Calculated properties

Q: What does r2SCAN give for MgHfZrZn(1 1 0) (P4mm) (film thickness 6.5 Å)?
A: The E_surf is 1.57 J/m^2.

Task: estimate the HSE12s+SOC result for double perovskite Sr2LuBiO6(0 1 0) (film thickness 8.9 Å) (remark: doubtful: it includes the strain energy of another functional's geometry).
Answer: E_surf 1.23 J/m^2

Task: estimate the LDA result for the (11-20) surface of CdHg3S2Te2 (R3m) (4.4 Å film) (remark: doubtful: it includes the strain energy of another functional's geometry).
Answer: E_surf 0.22 J/m^2

Task: estimate the PBEsol result for VCu2(10-10) (P6/mmm) (film thickness 7.2 Å).
Answer: E_surf 2.62 J/m^2

Task: estimate the LDA result for CdInSbS(11-20) (R3m) (film thickness 6.6 Å) (remark: doubtful: it includes the strain energy of another functional's geometry).
Answer: E_surf 0.43 J/m^2

Q: What does HSE06 give for Mg3Sc4Hf(1 1 0) (P4/mmm) (film thickness 4.5 Å) (remark: doubtful: it includes the strain energy of another functional's geometry)?
A: The E_surf is 1.12 J/m^2.

Q: What does r²SCAN+SOC give for the (110) surface of AuAg4 (I4/mmm) (8.1 Å film) (remark: doubtful: it includes the strain energy of another functional's geometry)?
A: The E_surf is 1.06 J/m^2.

Task: estimate the PBEsol result for SrNiH6(11-20) (R-3m) (film thickness 11.6 Å).
Answer: E_surf 0.65 J/m^2

Task: estimate the PBEsol result for CoPt3Cu2(1 1 0) (Pmm2) (film thickness 8.7 Å).
Answer: E_surf 1.81 J/m^2

Task: estimate the PBEsol result for CsKCd2P2(11-20) (P-3m1) (film thickness 6.6 Å).
Answer: E_surf 0.51 J/m^2

Q: What does mBEEF give for CaScSb(1 0 0) (I4/mmm) (film thickness 8.9 Å) (remark: doubtful: it includes the strain energy of another functional's geometry)?
A: The E_surf is 0.89 J/m^2.

Q: What does r2SCAN give for BaZnAlSi2(1 0 0) (I-4m2) (film thickness 4.4 Å)?
A: The E_surf is 0.75 J/m^2.

Q: What does HSE06 give for MnNiGe(0 0 1) (Pnma) (film thickness 7.0 Å) (remark: doubtful: it includes the strain energy of another functional's geometry)?
A: The E_surf is 1.52 J/m^2.

Task: estimate the CHGNet 0.3.0 (machine-learned potential) result for GdPdTl(10-10) (P-62m) (film thickness 6.7 Å).
Answer: E_surf 0.57 J/m^2

Task: estimate the PBEsol result for CaTi2WO8(0 1 0) (C2/m) (film thickness 9.6 Å).
Answer: E_surf 0.93 J/m^2

Q: What does PBEsol give for RhNi3(1 0 0) (Pmmn) (film thickness 8.2 Å)?
A: The E_surf is 2.22 J/m^2.